Calculated properties

compound & space group & case & functional & remark & result \\
\hline
gas-phase ligand exchange between Zr(CH$_{3}$)$_{2}$Cl$_{2}$ and Al(CH$_{3}$)$_{3}$ to form Zr(CH$_{3}$)$_{3}$Cl and Al(CH$_{3}$)$_{2}$Cl & - & - & r2SCAN-D4//ωB97X-D3(BJ) & not checked against measurements & H(products) − H(reactants) at 298 K 36.3 kJ mol⁻¹ \\
SiGe (space group F-43m) doped with 7.3×10²⁰ cm⁻³ Be occupying 3.12% of the Ge sublattice & - & periodically doped ordered alloy, neutral impurities, r2SCAN cell parameters from before doping, excluding SOC & HSE06 on r2SCAN geometries & not checked against measurements & energy shift of the top of the valence band on doping, with the cores of the host atoms lined up 0.220 eV; retained spectral weight at the valence band maximum (VBM) 95 %; Be character of the VBM 3.3 %; CBM shift upon doping, with host-core alignment 0.087 eV; spectral weight retained by the conduction band edge 99 %; projection of the CBM state onto Be 0.3 % \\
β-Ga$_{2}$O$_{3}$(010), hydroxylated, terminal OH 5.8 nm⁻², bridging OH 5.8 nm⁻² & - & reaction O-H* + Ga(NEt2)3 → O-Ga(NEt2)2* + HNEt2 (first ligand exchange), 1.37 nm² simulation cell & r2SCAN+rVV10 & - & Bader atomic charge Q(H) of the reacting atom in the transition-state structure 0.56 e; Bader atomic charge Q(Ga) of the reacting atom in the transition-state structure 1.76 e; Bader atomic charge Q(N) of the reacting atom in the transition-state structure -1.19 e \\
orthorhombic PbZrO$_{3}$ & - & interstitial ruthenium atom & r2SCAN & this charge state isn't settled & Q$_{Bader}$(Ru), q = +4 1.33 e \\
amorphous phase of In-Ga-Zn-O with 1:2:1 cation stoichiometry & - & H atom (neighbours Ga at 1.60 Å (which has 3 O), Zn at 1.99 Å (4 O); nearest O at 2.63 and 2.73 Å) at an O vacancy holding one H (charge +1; as H on metal; the missing O was bonded to 2 Ga and 1 Zn; nearest metals Ga at 1.7 Å, Zn at 2.2 Å, Ga at 2.9 Å, Ga at 3.0 Å and Zn at 3.3 Å) & HSE06 on r2SCAN geometries & such values missed their lab check, which had only other elements; a learned potential made the glass; includes a lasting rearrangement of the glass & quadrupolar coupling C_Q(²H) 0.076 MHz; asymmetry η$_{Q}$ of the quadrupole coupling tensor 0.10 \\
CH3C(CH2)OH adsorbed on Al/Ru-terminated RuAl(110) & - & - & detailed balance with unit sticking on r2SCAN+rVV10//rev-vdW-DF2 & the same calculation in rev-vdW-DF2 missed its lab check on binding energies; the slab's lower magnetic state isn't used & log10 of the thermal desorption rate constant k$_{des}$ in s⁻¹ at 200 °C 1.4; log10 of the thermal desorption rate constant k$_{des}$ in s⁻¹ at 300 °C 4.3; log10 of the thermal desorption rate constant k$_{des}$ in s⁻¹ at 400 °C 6.3 \\
HF$_{2}$⁻-induced splitting of GeH(SiH$_{3}$)$_{2}$-OH (SiGe model cluster) at its Ge–O bond under aqueous conditions & - & with 3 extra explicit water molecules and 1 M etchant, via an associative route & ωB97M-V/SMD//B3LYP-D4 & this method missed its lab check & Δ‡G at 25 °C (greatest increase from the reactants or any preceding local minimum) 43.8 kJ mol⁻¹; log10 of the pseudo-first-order Eyring rate constant per bond in s⁻¹ at 25 °C and 1 mol/L etchant 5.1; log10 k$_{Eyring}$ (second order, per bond, k in L mol⁻¹ s⁻¹, dilute limit, 25 °C) 5.1 \\
β-Si$_{3}$N$_{4}$(0001) surface with 6.0 NH$_{2}$ and 6.0 NH groups per nm² & - & C atom (in a molecule with no bond to the surface; bonded to 3 H and N; one of 8 alike) of intact adsorbed Ti(NMe2)4, coverage 0.67 × 10¹⁴ cm⁻² & PBEsol ΔSCF on r2SCAN+rVV10 geometries & not checked against measurements & C 1s core-level shift vs. C bonded to 3 H and N in gas-phase Ti(NMe2)4, averaged over 8 such atoms -0.96 eV \\
tetragonal rutile SnO$_{2}$ & - & antimony atom occupying a tin lattice site complexed with an aluminum atom occupying a tin lattice site, charge +1, spin 1/2, about C1 symmetry, nucleus: Sn with 6 O at 2.06 to 2.09 Å, 3.67 Å from the atom with the most spin & r2SCAN on HSE06 geometries & - & Voronoi spin population of the atom -0.001 electrons \\
Si-substituted GaSb (F-43m, Sb-site dopant fraction 6.25%, dopant concentration 1.1×10²¹ cm⁻³) & - & ordered neutral dopants, r2SCAN+rVV10 lattice parameters of the pristine host, spin-orbit coupling neglected & LAK on r2SCAN geometries & not checked against measurements & Fermi level position below the valence band maximum 0.381 eV; depth of the Fermi level below the CBM 1.132 eV \\
hydroxylated anatase TiO$_{2}$(001) at a terminal OH coverage of 4.7 nm⁻² & - & N atom (in C10H31N5Ta; bonded to 2 C and Ta; one of 4 alike) of reacted Ta(NMe2)5 (turned into C10H31N5Ta (with H from the slab, on O)), coverage 0.78 × 10¹⁴ cm⁻² & PBEsol ΔSCF on r2SCAN+rVV10 geometries & not checked against measurements; the real surface's full reconstruction is left out; other products may be lower & core-level N 1s binding-energy shift relative to N bonded to 2 C and Ta in gaseous Ta(NMe2)5, a mean over 5 such atoms -0.01 eV \\
amorphous ternary oxide containing indium and gallium in a mole ratio of 1 to 2 & - & O atom (bonded to 1 In and 2 Ga; 3.58 Å from the defect) at interstitial H (charge -1; as a hydroxyl; nearest metals Ga at 2.5 Å, In at 2.6 Å, Ga at 2.8 Å, In at 2.9 Å and Ga at 2.9 Å) & r2SCAN & such values missed their lab check; a learned potential made the glass; metals trap two of the electrons, and in HSE06 such forms are almost never as stable as charge +1; includes a lasting rearrangement of the glass & nuclear quadrupole coupling constant C_Q of ¹⁷O 5.39 MHz; asymmetry η$_{Q}$ of the quadrupole coupling tensor 0.30 \\
monoclinic ZrO2 & P21/c & Ir on Zr's site, charge -2, spin 1/2, about C1 symmetry, nucleus: Ir with 4 O at 1.93 to 2.07 Å and 1 Zr at 2.83 Å, part of the defect and with the most spin & HSE06 & transition-metal guests' couplings missed their lab check; this charge is never the stable one; much of the isotropic part may be the PAW potential's error; the PAW potential made test molecules' isotropic parts too large; the orbital term is left out, and may be large; the isotropic part lacks core polarization; in a test radical the isotropic part was over 25% off the all-electron value & A$_{iso}$(¹⁹³Ir) -40.2 MHz \\
adsorbate-free Pt(111) surface & - & ordered monolayer of the alkyne C8H6 (R-C≡CH → RCC* + ½ H2, R = phenyl), coverage 3.75 molecules nm⁻², 1 per surface cell & rev-vdW-DF2 & this kind of calculation missed its lab check & monolayer height, measured from the uncoated surface's highest atom to the molecules' highest atom with H omitted 6.0 angstrom \\
ordered Mg$_{0.5}$Zn$_{0.5}$O & #26 & tin atom occupying a zinc lattice site, ordered phase of the alloy & HSE06 & - & nearest-neighbour Sn–O distance, charge state +2 1.95 angstrom; Δr(Sn) from the lattice site, q = +2 0.06 angstrom; nearest-neighbour Sn–O distance, charge state +1 2.05 angstrom; Δr(Sn) from the lattice site, q = +1 0.03 angstrom; nearest-neighbour Sn–O distance, charge state 0 2.10 angstrom; Δr(Sn) from the lattice site, q = 0 0.11 angstrom \\
gas-phase protonolysis TS for WCl$_{5}$F + HF → WCl$_{4}$F$_{2}$ + HCl & - & singlet PES & ωB97X-D3(BJ) & - & imaginary frequency magnitude 470 1/cm; Hirshfeld group charge Q of the atoms originating from the first reactant 0.04 e \\